Calculated properties

[DFT (r2SCAN)] phenacite-type germanium nitride (0001) surface, 7.7 Å thick film: ionization energy = 6.2 eV
[DFT (LDA)] alpha-lead fluoride (001) surface, 3.8 Å thick film (remark: doubtful: it includes the strain energy of another functional's geometry): surface formation energy = 0.5 J m⁻²